Pd2CuAl3 (P4/mmm, No. 123) by PET-MAD-S 1.6 (machine-learned potential) => elastic constant C44 97.33 GPa, Poisson's ratio (Hill average) 0.322, longitudinal speed of sound in a polycrystal 5.425 km/s, transverse speed of sound in a polycrystal 2.780 km/s, elastic Debye temperature 386.9 K
BaGaAlSe4 (P4/nbm, No. 125) by DFT-PBEsol => elastic constant C44 15.65 GPa, highest zone-centre vibration of the computed cell 388.6 cm⁻¹, Poisson's ratio (Hill average) 0.268, longitudinal speed of sound in a polycrystal 3.364 km/s, transverse speed of sound in a polycrystal 1.893 km/s, elastic Debye temperature 206.4 K
Hf2Nb2Ti3C7 (R-3m) by SevenNet-0 (machine-learned potential) => elastic constant C44 179.6 GPa, Poisson's ratio (Hill average) 0.272
BeCdSe2 (I-42d, No. 122) by PET-OMat-S (machine-learned potential) => elastic constant C44 38.28 GPa, Poisson's ratio (Hill average) 0.281, longitudinal speed of sound in a polycrystal 4.357 km/s, transverse speed of sound in a polycrystal 2.407 km/s, elastic Debye temperature 282.1 K
Zr3NbC2N2 (P-6m2, No. 187) by PET-OMat-S (machine-learned potential) => elastic constant C44 113.5 GPa, Poisson's ratio (Hill average) 0.255, longitudinal speed of sound in a polycrystal 7.628 km/s, transverse speed of sound in a polycrystal 4.375 km/s, elastic Debye temperature 629.1 K
CaF2 (P42/mnm) by DFT-PBEsol => elastic constant C44 25.30 GPa, Poisson's ratio (Hill average) 0.346; vs expt.: CaF2 (Fm-3m): Poisson's ratio = 0.284 (273.1 K, Hill average of single-crystal constants)
Fe2Co4CGe2 (I4/mmm) by PET-OMat-S (machine-learned potential) => elastic constant C44 101.2 GPa, Poisson's ratio (Hill average) 0.291, longitudinal speed of sound in a polycrystal 6.081 km/s, transverse speed of sound in a polycrystal 3.303 km/s, elastic Debye temperature 498.9 K
MoPd3 (I4/mmm, No. 139) by SevenNet-0 (machine-learned potential) => elastic constant C44 67.25 GPa, Poisson's ratio (Hill average) 0.410
FePt4Zn (P4/mmm) by MACE-MPA-0 (machine-learned potential) => elastic constant C44 87.19 GPa, Poisson's ratio (Hill average) 0.340, longitudinal speed of sound in a polycrystal 4.336 km/s, transverse speed of sound in a polycrystal 2.134 km/s, elastic Debye temperature 291.0 K
ordered Cs0.5Li2.5Bi (P3m1, No. 156) by PET-MAD-S 1.6+D3(BJ) (machine-learned potential) => elastic constant C44 5.16 GPa, highest zone-centre vibration of the computed cell 432.9 cm⁻¹, Poisson's ratio (Hill average) 0.220
SnGeSi4 (P3m1) by SevenNet-0 (machine-learned potential) => elastic constant C44 20.24 GPa, Poisson's ratio (Hill average) 0.323, Vickers hardness (empirical estimate) 3.862 GPa
Hf5Co4Zn (P4/mmm, No. 123) by MACE-MPA-0 (machine-learned potential) => elastic constant C44 51.72 GPa, Poisson's ratio (Hill average) 0.337, longitudinal speed of sound in a polycrystal 4.061 km/s, transverse speed of sound in a polycrystal 2.015 km/s, elastic Debye temperature 266.7 K
CaHgBr2 (R-3m, No. 166) by DFT-PBEsol => elastic constant C44 -0.27 GPa
SrCaNCl (R3m, No. 160) by PET-OMAD-S (machine-learned potential) => elastic constant C44 33.37 GPa, Poisson's ratio (Hill average) 0.237, longitudinal speed of sound in a polycrystal 5.311 km/s, transverse speed of sound in a polycrystal 3.117 km/s, elastic Debye temperature 377.0 K
PtCo8 (I4/mmm, No. 139) by PET-OMat-S (machine-learned potential) => elastic constant C44 134.4 GPa, highest zone-centre vibration of the computed cell 264.6 cm⁻¹, Poisson's ratio (Hill average) 0.268, longitudinal speed of sound in a polycrystal 5.231 km/s, transverse speed of sound in a polycrystal 2.947 km/s, elastic Debye temperature 432.9 K
PtPd4Ag4 (I4/mmm, No. 139) by PET-OMAD-S (machine-learned potential) => elastic constant C44 79.39 GPa, Poisson's ratio (Hill average) 0.352, longitudinal speed of sound in a polycrystal 4.253 km/s, transverse speed of sound in a polycrystal 2.034 km/s, elastic Debye temperature 273.8 K